When Sc6AsTe3S2 (C2/m) is calculated with r²SCAN, the unscreened Drude ħω_p is 2.74 eV, the minimum unscreened plasma energy over polarizations is 1.60 eV, the position of the lowest plasmon resonance is 17.73 eV, the fraction of incident sunlight absorbed by an opaque specimen is 56 %, the visible transmittance T_vis at a film thickness of 10 nm is 47 % and the bandwidth of hyperbolic dispersion is 0.54 eV. When CoAuSb2 (P-3m1) is calculated with r²SCAN, the unscreened Drude ħω_p is 5.35 eV, the minimum unscreened plasma energy over polarizations is 4.11 eV, the position of the lowest plasmon resonance is 15.98 eV, the localised surface plasmon Q factor (−ε_1/ε_2) for 633 nm light is 0.11, the fraction of incident sunlight absorbed by an opaque specimen is 40 % and the visible transmittance T_vis at a film thickness of 10 nm is 24 %. When Sr2Au3In4Bi (P-4m2) is calculated with r²SCAN, the unscreened Drude ħω_p is 4.04 eV, the minimum unscreened plasma energy over polarizations is 2.85 eV, the position of the lowest plasmon resonance is 11.13 eV, the localised surface plasmon Q factor (−ε_1/ε_2) for 633 nm light is 0.42, the fraction of incident sunlight absorbed by an opaque specimen is 36 % and the visible transmittance T_vis at a film thickness of 10 nm is 27 %. When tetragonal Pt3RhSn4Sr2 (P-4m2) is calculated with r²SCAN, the unscreened Drude ħω_p is 4.25 eV, the minimum unscreened plasma energy over polarizations is 2.57 eV, the position of the lowest plasmon resonance is 12.28 eV, the localised surface plasmon Q factor (−ε_1/ε_2) for 633 nm light is 0.71, the fraction of incident sunlight absorbed by an opaque specimen is 37 % and the visible transmittance T_vis at a film thickness of 10 nm is 37 %. When cubic CoMnTa2 (Fm-3m) is calculated with r²SCAN, the unscreened Drude ħω_p is 3.90 eV, the position of the lowest plasmon resonance is 20.77 eV, the fraction of incident sunlight absorbed by an opaque specimen is 46 %, the visible transmittance T_vis at a film thickness of 10 nm is 17 % and the absorptive part ε_2 of the interband dielectric function averaged from 800 to 2500 nm is 30. When orthorhombic La2Ni5Si4 (Fmmm) is calculated with r²SCAN, the unscreened Drude ħω_p is 3.81 eV, the minimum unscreened plasma energy over polarizations is 3.58 eV, the position of the lowest plasmon resonance is 15.55 eV, the fraction of incident sunlight absorbed by an opaque specimen is 48 %, the visible transmittance T_vis at a film thickness of 10 nm is 34 % and the bandwidth of hyperbolic dispersion is 0.00 eV. We ran r²SCAN on Ca3Cu2Ga9 (Immm) and found that its unscreened Drude ħω_p is 3.76 eV, its minimum unscreened plasma energy over polarizations is 2.86 eV, its position of the lowest plasmon resonance is 13.84 eV, its localised surface plasmon Q factor (−ε_1/ε_2) for 633 nm light is 0.23, its fraction of incident sunlight absorbed by an opaque specimen is 37 % and its visible transmittance T_vis at a film thickness of 10 nm is 17 %. We ran r²SCAN on hexagonal AgCu6Ga (P-6m2) and found that its unscreened Drude ħω_p is 7.23 eV, its minimum unscreened plasma energy over polarizations is 6.79 eV, its position of the lowest plasmon resonance is 10.93 eV, its localised surface plasmon Q factor (−ε_1/ε_2) for 633 nm light is 1.9, its fraction of incident sunlight absorbed by an opaque specimen is 22 % and its visible transmittance T_vis at a film thickness of 10 nm is 35 %.